Calculations on an In atom (neighbours O at 2.13, 2.13, 2.17, 2.20, 2.25 and 2.35 Å; nearest metal Zn at 3.11 Å; 5.24 Å from the defect) at an O vacancy holding one H (charge 0; as H on metal; the missing O was bonded to 3 Zn; nearest metals Zn at 1.6 Å, Zn at 1.7 Å, Zn at 2.8 Å, Zn at 3.1 Å and In at 3.2 Å) in amorphous In-Zn oxide (In:Zn = 1:2) with HSE06 on r2SCAN geometries (remark: not checked against measurements; a learned potential made the glass; this method's Ga and In couplings were 30 to 70% too small in two measured radicals; the isotropic part lacks core polarization; this form is never the stable one in HSE06) yield an isotropic hyperfine constant A_iso of ¹¹⁵In of 24.2 MHz, a ¹¹⁵In HFCC (smallest-magnitude principal component) of 23.5 MHz, an intermediate-magnitude principal value of the ¹¹⁵In hyperfine tensor of 23.5 MHz and a largest-magnitude principal value of the ¹¹⁵In hyperfine tensor of 25.6 MHz.
With HSE06 on r2SCAN geometries, we obtain for an In atom (neighbours O at 2.07, 2.08, 2.23, 2.25, 2.43 and 2.59 Å; nearest metal In at 3.29 Å; 5.42 Å from the defect) at an O vacancy (charge +1; the missing O was bonded to 3 In; nearest metals In at 1.8 Å, In at 2.3 Å, In at 3.4 Å, In at 3.6 Å and In at 3.7 Å) in In-Zn-O in the amorphous phase (In:Zn at. ratio 2:1) (remark: not checked against measurements; a learned potential made the glass; it may ionize in a larger cell; this method's Ga and In couplings were 30 to 70% too small in two measured radicals; the isotropic part lacks core polarization; this form is never the stable one in HSE06) an isotropic hyperfine constant A_iso of ¹¹⁵In of 94.0 MHz, a ¹¹⁵In HFCC (smallest-magnitude principal component) of 90.0 MHz, an intermediate-magnitude principal value of the ¹¹⁵In hyperfine tensor of 90.0 MHz and a largest-magnitude principal value of the ¹¹⁵In hyperfine tensor of 101 MHz.
Calculations on an In atom (neighbours O at 2.04, 2.13, 2.18, 2.29 and 2.34 Å; H at 1.97 Å; nearest metal Ga at 3.04 Å; 1.97 Å from the defect) at an O vacancy holding one H (charge 0; as H on metal; the missing O was bonded to 2 In and 1 Zn; nearest metals Zn at 1.7 Å, In at 2.3 Å, In at 2.4 Å, Ga at 3.2 Å and Ga at 3.7 Å) in amorphous InGaZnO4 of low density (4.75 g/cm³) with HSE06 on r2SCAN geometries (remark: not checked against measurements; a learned potential made the glass; this method's Ga and In couplings were 30 to 70% too small in two measured radicals; the isotropic part lacks core polarization; this form is never the stable one in HSE06) yield an isotropic hyperfine constant A_iso of ¹¹⁵In of 292 MHz, a ¹¹⁵In HFCC (smallest-magnitude principal component) of 276 MHz, an intermediate-magnitude principal value of the ¹¹⁵In hyperfine tensor of 278 MHz and a largest-magnitude principal value of the ¹¹⁵In hyperfine tensor of 321 MHz.
Calculations on an In atom (neighbours O at 2.07, 2.11, 2.21, 2.27, 2.35 and 2.58 Å; nearest metal Zn at 3.04 Å; 5.05 Å from the defect) at an O vacancy holding one H (charge 0; as H on metal; the missing O was bonded to 1 In, 1 Ga and 1 Zn; nearest metals Ga at 1.8 Å, Zn at 1.9 Å, In at 2.7 Å, Zn at 3.0 Å and Zn at 3.3 Å) in amorphous multicomponent oxide with In, Ga and Zn cations in a mole ratio of 2:1:2 with HSE06 on r2SCAN geometries (remark: not checked against measurements; a learned potential made the glass; it may ionize in a larger cell; this method's Ga and In couplings were 30 to 70% too small in two measured radicals; the isotropic part lacks core polarization; this form is never the stable one in HSE06) yield an isotropic hyperfine constant A_iso of ¹¹⁵In of 84.0 MHz, a ¹¹⁵In HFCC (smallest-magnitude principal component) of 81.0 MHz, an intermediate-magnitude principal value of the ¹¹⁵In hyperfine tensor of 81.0 MHz and a largest-magnitude principal value of the ¹¹⁵In hyperfine tensor of 89.0 MHz.
Calculations on an In atom (neighbours O at 2.03, 2.10, 2.13, 2.23 and 2.31 Å; nearest metal Ga at 2.86 Å; 4.9 Å from the defect) at an O vacancy holding one H (charge 0; as H on metal; the missing O was bonded to 1 In and 2 Ga; nearest metals Ga at 1.9 Å, In at 2.1 Å, Ga at 2.6 Å, Zn at 2.7 Å and In at 3.3 Å) in amorphous multicomponent oxide with In, Ga and Zn cations in a mole ratio of 1:2:1 with HSE06 on r2SCAN geometries (remark: not checked against measurements; a learned potential made the glass; this method's Ga and In couplings were 30 to 70% too small in two measured radicals; the isotropic part lacks core polarization; this form is never the stable one in HSE06) yield an isotropic hyperfine constant A_iso of ¹¹⁵In of 66.9 MHz, a ¹¹⁵In HFCC (smallest-magnitude principal component) of 63.3 MHz, an intermediate-magnitude principal value of the ¹¹⁵In hyperfine tensor of 63.9 MHz and a largest-magnitude principal value of the ¹¹⁵In hyperfine tensor of 73.6 MHz.
With DFT (r2SCAN), we obtain for an In atom (neighbours O at 2.15, 2.18, 2.19, 2.23, 2.29 and 2.45 Å; nearest metal Zn at 3.09 Å; 4.93 Å from the defect) at an O vacancy (charge +1; the missing O was bonded to 3 In; nearest metals In at 1.8 Å, In at 2.0 Å, In at 2.2 Å, In at 3.6 Å and In at 3.6 Å) in In-Zn-O in the amorphous phase (In:Zn at. ratio 5:1) (remark: not checked against measurements; a learned potential made the glass; this method's Ga and In couplings were 30 to 70% too small in two measured radicals; the isotropic part lacks core polarization; this form is never the stable one in HSE06) an isotropic hyperfine constant A_iso of ¹¹⁵In of 29.9 MHz, a ¹¹⁵In HFCC (smallest-magnitude principal component) of 28.3 MHz, an intermediate-magnitude principal value of the ¹¹⁵In hyperfine tensor of 28.5 MHz and a largest-magnitude principal value of the ¹¹⁵In hyperfine tensor of 33.0 MHz.
Calculations on an In atom (neighbours O at 2.08, 2.13, 2.15, 2.17 and 2.32 Å; nearest metal Ga at 3.02 Å; 3.09 Å from the defect) at an O vacancy (charge +1; the missing O was bonded to 2 In and 2 Zn; nearest metals In at 1.7 Å, Zn at 2.0 Å, Zn at 2.3 Å, Ga at 3.0 Å and In at 3.1 Å) in amorphous multicomponent oxide with In, Ga and Zn cations in a mole ratio of 1:1:4 with HSE06 on r2SCAN geometries (remark: not checked against measurements; a learned potential made the glass; this method's Ga and In couplings were 30 to 70% too small in two measured radicals; the isotropic part lacks core polarization; this form is never the stable one in HSE06) yield an isotropic hyperfine constant A_iso of ¹¹⁵In of 44.1 MHz, a ¹¹⁵In HFCC (smallest-magnitude principal component) of 43.4 MHz, an intermediate-magnitude principal value of the ¹¹⁵In hyperfine tensor of 44.4 MHz and a largest-magnitude principal value of the ¹¹⁵In hyperfine tensor of 44.5 MHz.
With LAK on r2SCAN geometries, we obtain for an In atom (neighbours O at 2.02, 2.05, 2.06 and 2.13 Å; nearest metal Ga at 3.24 Å; 2.78 Å from the defect) at an O vacancy (charge +1; the missing O was bonded to 2 In and 2 Ga; nearest metals Ga at 1.9 Å, In at 2.3 Å, Ga at 2.5 Å, In at 2.8 Å and In at 3.6 Å) in amorphous multicomponent oxide with In, Ga and Zn cations in a mole ratio of 2:3:1 (remark: not checked against measurements; a learned potential made the glass; it may ionize in a larger cell; the isotropic part lacks core polarization; this form is never the stable one in HSE06) an isotropic hyperfine constant A_iso of ¹¹⁵In of 70.0 MHz, a ¹¹⁵In HFCC (smallest-magnitude principal component) of 66.0 MHz, an intermediate-magnitude principal value of the ¹¹⁵In hyperfine tensor of 68.0 MHz and a largest-magnitude principal value of the ¹¹⁵In hyperfine tensor of 76.0 MHz.